compound; case; functional; remark; shortest adsorbate–surface O–H distance (O of the adsorbate, H of the surface) [Å]; Q_Bader(adsorbate) [e]
amorphous Si3N4 with 4.3 NH2 and 4.3 NH per nm²; benzaldehyde adsorbed, 1.16 nm² cell; r2SCAN+rVV10; "one patch of a glass that a learned potential made; the slab has a lower form"; 2.09; -0.05